non-crystalline SiO2 with 4.1 surface OH groups per square nanometer, MoO2Br2 adsorbed on a full inhibitor layer of bis(dimethylamino)dimethylsilane (bound by SiMe2(NMe2)2 + H* → SiC4H12N* + C2H7N; 2.1 per nm²), slab cell with a surface area of 1.45 nm²; transition-state theory on r2SCAN+rVV10 (remark: not checked against measurements; one patch of a glass that a learned potential made; the slab has a lower form; with estimated vibrations); Arrhenius desorption activation energy of the intact molecule at 400 °C: 0.84 eV; log10 of the pre-exponential factor for molecular desorption in s⁻¹ at 400 °C: 18.1; log10 of the rate constant for non-dissociative desorption in s⁻¹ at 250 °C: 10.0; log10 of the rate constant for non-dissociative desorption in s⁻¹ at 400 °C: 11.9; log10 of the rate constant for non-dissociative desorption in s⁻¹ at 550 °C: 13.0
bare TiSi2 (C54) (001), tricarbonyl(trimethylenemethane)ruthenium adsorbed on a full inhibitor layer of butylphosphonic acid (bound by BuPO3H2 → PC4H10O3* + H*; 3.8 per nm²), slab cell with a surface area of 1.57 nm²; transition-state theory on rev-vdW-DF2//r2SCAN+rVV10 (remark: not checked against measurements; the slab has a lower form; with estimated vibrations); Arrhenius desorption activation energy of the intact molecule at 250 °C: 0.51 eV; log10 of the rate constant for non-dissociative desorption in s⁻¹ at 150 °C: 11.5; log10 of the rate constant for non-dissociative desorption in s⁻¹ at 250 °C: 12.7
m-ZrO2(-111) hydroxylated with 4.5 bridging OH nm⁻², tetrakis(dimethylamido)hafnium adsorbed on a full inhibitor layer of butanethiol (bound by BuSH + OH* → C4H9S* + H2O; 3.0 per nm²), slab cell with a surface area of 1.33 nm²; transition-state theory on HSE06-D3(BJ)//r2SCAN+rVV10 (remark: not checked against measurements; with estimated vibrations); Arrhenius desorption activation energy of the intact molecule at 250 °C: 0.99 eV; log10 of the rate constant for non-dissociative desorption in s⁻¹ at 150 °C: 7.2; log10 of the rate constant for non-dissociative desorption in s⁻¹ at 250 °C: 9.5; log10 of the rate constant for non-dissociative desorption in s⁻¹ at 350 °C: 11.0
bare Ru(0001), AlCl3 adsorbed, 1.01 nm² cell; transition-state theory on rev-vdW-DF2//r2SCAN+rVV10 (remark: this method missed its lab check on desorption); Arrhenius desorption activation energy of the intact molecule at 250 °C: 2.18 eV; log10 of the rate constant for non-dissociative desorption in s⁻¹ at 150 °C: -9.6; log10 of the rate constant for non-dissociative desorption in s⁻¹ at 250 °C: -4.6; log10 of the rate constant for non-dissociative desorption in s⁻¹ at 350 °C: -1.2; log10 of the rate constant for non-dissociative desorption in s⁻¹ at 450 °C: 1.2